Computed values

At the LAK on r2SCAN geometries level, an O atom (bonded to 3 In and 1 Zn; 2.47 Å from the defect) at an O vacancy holding one H (charge -1; as H on metal; the missing O was bonded to 1 In and 2 Zn; nearest metals Zn at 1.7 Å, In at 1.9 Å, Zn at 2.0 Å, Zn at 3.1 Å and Zn at 3.4 Å) in amorphous indium zinc oxide with an atomic In:Zn ratio of 1:1 (remark: such values missed their lab check; a learned potential made the glass; it may ionize in a larger cell; metals trap two of the electrons, and in HSE06 such forms are almost never as stable as charge +1) shows a C_Q(¹⁷O) of -3.77 MHz. At the HSE06 on r2SCAN geometries level, an H atom (of a hydroxyl; nearest O at 0.974 and 1.77 Å; its O has Zn at 1.94 Å (which has 4 O), Zn at 2.11 Å (4 O)) at interstitial H (charge -1; as a hydroxyl; nearest metals Zn at 2.4 Å, Ga at 2.6 Å, Zn at 2.6 Å, Ga at 2.6 Å and Zn at 3.0 Å) in amorphous gallium zinc oxide with an atomic Ga:Zn ratio of 1:2 (remark: such values missed their lab check, which had only other elements; a learned potential made the glass; metals trap two of the electrons, and in HSE06 such forms are almost never as stable as charge +1) shows a ²H C_Q of 0.261 MHz and an asymmetry parameter of the nuclear quadrupole interaction of 0.05. At the harmonic transition-state theory on rev-vdW-DF2 level, the reaction HCHO* → CH2* + O* on Rh(111) precovered with 1.9 (Cp) per nm² (1.57 nm² cell) (remark: this method missed its lab check on clean surfaces' barriers) shows a base-10 logarithm of the forward reaction rate constant in s⁻¹ at 200 °C of 2.1, a base-10 logarithm of the forward reaction rate constant in s⁻¹ at 300 °C of 4.0, a base-10 logarithm of the forward reaction rate constant in s⁻¹ at 400 °C of 5.4 and a log10(k_rev/s⁻¹) at 300 °C, per site at unit coverages of 0.8. At the HSE06 hybrid DFT level, an Al-for-Si substitution complexed with a Ti-for-Hf substitution in hafnon (hafnium silicate) (charge +1, spin 1, about C1 symmetry, nucleus: Al with 4 O at 1.69 to 1.80 Å, part of the defect, 1.8 Å from the atom with the most spin) shows a ²⁷Al C_Q of -14.4 MHz, a nuclear quadrupole coupling asymmetry η of 0.60, a N↑ − N↓ in the atom's Voronoi cell of -0.006 electrons, a N_s↑ − N_s↓ in the atom's PAW sphere of -0.005 electrons, a p-projected spin magnetization within the atom's PAW sphere of -0.010 electrons and a N_d↑ − N_d↓ in the atom's PAW sphere of 0.002 electrons. According to DFT (PBEsol), a 2-atom Mg cluster on bare β-Si₃N₄(0001) (putative global minimum, unreacted with the surface) (remark: the same calculation in r2SCAN+rVV10 missed its lab check; the intact adatom is only metastable; the surface is metastable, as it has a lower form) has an energy gain per atom on clustering of isolated adatoms (positive if clustering is favorable) of 0.03 eV and an energy required to detach a single atom from the cluster onto the bare surface as an isolated adatom of 0.05 eV. According to r2SCAN+rVV10, a free-standing (101) film of 8 cation layers cut from polar orthorhombic (Pca21) Hf0.5Zr0.5O2 (polar axis c, Hf and Zr in alternate planes, with 1 NH3 taken up on each face per 37 Å² cell) (remark: not checked against measurements; includes the effect of the field from its faces' net charge; it may have no barrier to the lower form; only metastable) has an excess stress per surface in the direction of the 5.04 Å cell edge (positive values tensile) of -2.93 N/m, an excess in-plane normal force per unit width per face perpendicular to the 5.04 Å cell edge (positive in tension) of 1.11 N/m and an abs. excess shear stress (per face, along the 5.04 Å cell axis) of 0.50 N/m. According to optB88-vdW//rev-vdW-DF2, decomposition of adsorbed CCHCCC to adsorbed CCHCC and adsorbed atomic carbon on Al/Ru-terminated RuAl(110) (remark: not checked against measurements) has an energy of reaction with all species adsorbed separately of -0.43 eV. At the r2SCAN+rVV10 level, the reaction Si-H* + InCp → Si-In* + CpH (ligand exchange on a hydrogen-ended surface) on H-terminated Si(100)-(2×1) with one H per dimer atom (simulation cell of area 1.18 nm²) shows a change in outward dipole moment per cell from the initial surface to the transition state of 0.08 e Å, a Hirshfeld charge at the TS geometry of the Si atom taking part in the reaction of -0.02 e, a Hirshfeld charge at the TS geometry of the H atom taking part in the reaction of -0.01 e, a Hirshfeld charge at the TS geometry of the In atom taking part in the reaction of 0.32 e and a Δμ_z per cell (z outward, surface after the step minus surface before, any gaseous product removed) of 0.17 e Å. At the ωB97M-V//r2SCAN+rVV10 with a CCSD(T) cluster correction level, the reaction O-Sb(NMe2)2* + H2O + H2O → O-Sb(NMe2)(OH)* + HNMe2 + H2O (co-reactant's ligand exchange; following O-H* + Sb(NMe2)3 → O-Sb(NMe2)2* + HNMe2; the grafted Sb is bonded to one O of the surface) on α-cristobalite SiO2(101) with 4.9 single silanols per nm² (1.63 nm² cell) (remark: r2SCAN+rVV10 missed its lab check on barriers) shows a surface reaction barrier from the adsorbed reactant, E_act of 0.63 eV, an E_TS − E(separated reactants) of -0.43 eV, a reverse barrier from the adsorbed products of 0.58 eV and a ΔE‡_overall, largest rise from any state to a subsequent one, desorption step included of 0.96 eV. According to HSE06 hybrid DFT, the Pt interstitial in monoclinic arsenic triselenide in #14 (each chemical potential set to the energy per atom of the pure element) (remark: a lower state may be missing; a hybrid suits this metal reservoir poorly; not checked against measurements) has a formation energy ΔE_f with the Fermi level at the center of the bandgap of 0.22 eV, an energetically most favorable charge state, Fermi level halfway between VBM and CBM of 0.00 e, an E_f(q = +2, E_F = E_VBM) of -1.40 eV, an E_f(q = 0, E_F = E_VBM) of 0.22 eV and an E_f(q = -2, E_F = E_VBM) of 3.69 eV. According to HSE06 ΔSCF on r2SCAN+rVV10 geometries, a C atom (bonded to 3 H and Si; one of 3 alike) of intact adsorbed SiMe3Cl on pristine β-Ga₂O₃(010) (coverage = 0.73/nm2) (remark: not checked against measurements; the surface is metastable, as it has a lower form; at best metastable, as a reacted form is lower) has a C 1s binding energy shift relative to C bonded to 3 H and one Si in gas-phase SiMe3Cl of 0.70 eV. According to DD-PBE0, O interstitial in amorphous In-Zn-O (In:Zn = 5:1) (site whose q = 0 relaxed structure is a peroxide, In–O distances 2.13 and 2.21 Å to one O and 2.14, 2.33 and 2.63 Å to its partner) (remark: a learned potential made the glass; not checked against measurements, and a related check on crystals missed; a single hole may be bound too weakly; one site in one model; includes a lasting rearrangement of the glass) has a (0/-1) thermodynamic transition level below the conduction band edge of 0.18 eV. According to r2SCAN meta-GGA, a Zn atom (neighbours O at 1.95, 1.99 and 2.01 Å; H at 1.76 Å; nearest metal Ga at 3.00 Å; 1.76 Å from the defect) at an O vacancy holding one H (charge 0; as H on metal; the missing O was bonded to 2 Ga and 1 Zn; nearest metals Ga at 1.8 Å, Zn at 2.0 Å, Ga at 2.4 Å, Ga at 2.6 Å and Zn at 3.2 Å) in amorphous gallium zinc oxide with an atomic Ga:Zn ratio of 2:1 (remark: a learned potential made the glass; it may ionize in a larger cell; this form is never the stable one in HSE06) has a N_s↑ − N_s↓ in the atom's PAW sphere of 0.015 electrons, a p-projected spin density integrated over the atomic PAW sphere of 0.018 electrons and an atomic d spin population ρ_d within the PAW radius of 0.007 electrons. At the rev-vdW-DF2 level, CH3CCHCCH2 adsorbed on Al-terminated NiAl(100) shows a closest C(ads)–Al(surf) contact of 2.04 Å and a length of the longest C-C bond within the adsorbed species of 1.54 Å. According to r2SCAN+rVV10, layered hexagonal GaN co-doped with 8.33 cat% Ca and 8.33 cat% Hf, held flat (epitaxially strained to the (0001) plane of the wurtzite phase at +2% biaxial strain, single Ga₄₀Ca₄Hf₄N₄₈ SQS) has a mean Ga charge state from Bader partitioning, positive for electron loss of 1.68 e, a mean Ca charge state from Bader partitioning, positive for electron loss of 1.41 e, a mean Hf charge state from Bader partitioning, positive for electron loss of 2.37 e and a mean N charge state from Bader partitioning, positive for electron loss of -1.71 e. According to HSE06 hybrid DFT, a Be-for-Y substitution in monoclinic YAl₃N₄ in #8 (atomically ordered alloy) (remark: not checked against measurements) has a highest stable defect charge state of 1 e and a minimum stable charge state of -1 e. According to RPBE at r2SCAN's lattice, a Si-for-Hf substitution complexed with the Cu interstitial in monoclinic hafnium oxide (charge state +2, C1 symmetry) has a d_min(Si–O) at the defect of 1.675 Å. At the PBEsol on rescaled r2SCAN geometries level, a self-supporting film (orientation (110), thickness 5.08 nm) of cubic IrAl in #221 (24-atomic-layer-thick film) (remark: this method missed its lab check on elements' work functions) shows a work function of 5.13 eV. At the transition-state theory on r2SCAN+rVV10 with RPBE's prefactor level, a lone Mg adatom at a step of Ni(100) whose edge runs along a close-packed row (remark: this method missed its lab check on barriers) shows a per-path rate constant for adatom hopping on the terrace at 25 °C of 8e+06 s⁻¹, a per-path rate constant for adatom hopping on the terrace at 100 °C of 1.1e+08 s⁻¹, a per-path rate constant for adatom hopping on the terrace at 250 °C of 2.3e+09 s⁻¹ and a per-path rate constant for adatom hopping on the terrace at 400 °C of 1.3e+10 s⁻¹. According to r2SCAN meta-GGA, the W interstitial in cubic InAl₃P₄ in #215 (atomically ordered alloy) (remark: the spin is unsure; a lower state may be missing) has a number of unpaired electrons per defect of charge +3 of 3, a number of unpaired electrons per defect of charge +2 of 2, a number of unpaired electrons per defect of charge +1 of 1, a number of unpaired electrons per defect of charge 0 of 0.0, a W site-projected magnetic moment inside the PAW augmentation sphere, defect charge +3 of 2.04 μB and a W site-projected magnetic moment inside the PAW augmentation sphere, defect charge +2 of 1.36 μB. At the CCSD(T) with a fixed core hole on r2SCAN+rVV10 geometries level, a C atom (bonded to H, O and C) of gaseous acetaldehyde (MeCHO) (molecule in vacuo) shows a C 1s binding energy shift relative to C bonded to 4 H in gas-phase CH₄ of 3.23 eV. At the PBE0-D3(BJ)//ωB97X-D3(BJ) level, the gas-phase reaction between RuOF₄ and N₂H₄ yielding the addition product Ru(NH₂NH)(OH)F₄ (remark: not checked against measurements; spin-contaminated) shows an activation enthalpy at 298 K relative to the separated reactants on the singlet surface of 3.9 kJ mol⁻¹. At the ωB97M-V/C-PCM//B3LYP-D4 level, the aqueous cleavage of the Si-O bond of SiF3-OAl(OH)3⁻ (a cluster model of a silicate of Al) by F⁻ (3 further explicit waters, etchant at 1 mol/L, associative path) (remark: this method missed its lab check; the change with temperature is unreliable; continuum solvation is poor at so high a charge; the metal has fewer neighbors than in many solids, so may react far more easily than its film; the metal may hold too few waters; forms with a further bridge, which can be much lower, were left out) shows a common logarithm of the transition-state theory (TST) rate per bond per second in 1 molar etchant at 80 °C of 4.1. At the r2SCAN-D4/SMD//B3LYP-D4 level, the aqueous cleavage of the Si-N bond of Si(OSiH3)2(NH2)-NHSiH3 (a cluster model of silicon oxynitride) by F⁻ with NH4⁺ (3 further explicit waters, etchant at 1 mol/L, its parts already together, an alternative to the lowest path found, associative path) (remark: this method missed its lab check; ωB97M-V's Si-N barriers are far below those from measured etch rates) shows a Gibbs free energy barrier at 25 °C (largest rise from the reactants or any preceding minimum) of 37.0 kJ mol⁻¹.